AuGaSe2 (I-42m) / SevenNet-l3i5 (machine-learned potential) / VRH shear modulus G 6.62 GPa / E_VRH 17.86 GPa / elastic stiffness constant C11 39.66 GPa / elastic stiffness constant C12 28.62 GPa / elastic stiffness constant C13 9.52 GPa / elastic stiffness constant C33 21.60 GPa
tetragonal Sn₂CSi₅ (#111) / SevenNet-0 (machine-learned potential) / VRH shear modulus G 24.91 GPa / E_VRH 67.27 GPa / elastic stiffness constant C11 98.46 GPa / elastic stiffness constant C12 63.90 GPa / elastic stiffness constant C13 62.33 GPa / elastic stiffness constant C33 99.79 GPa
monoclinic copper mercury indium selenide Cu₂HgIn₂Se₅ (#8) / MACE-MPA-0+D3(BJ) (machine-learned potential) / VRH shear modulus G 15.66 GPa / E_VRH 42.99 GPa / νH 0.373 / polycrystalline longitudinal sound velocity 3.522 km s⁻¹ / S-wave velocity of the polycrystalline material 1.585 km s⁻¹ / Debye temperature from elastic constants 181.1 K
trigonal Cd₆Se₃Te₂S (#157) / Stillinger-Weber (force field) / VRH shear modulus G 27.42 GPa / E_VRH 69.57 GPa / frequency of the highest optical mode at Γ in the computed cell 345.9 1/cm / mixing energy relative to Cd₂SeTe and Cd₂SeS in the P3m1 structure -2.301 meV/atom / νH 0.269 / polycrystalline longitudinal sound velocity 3.901 km s⁻¹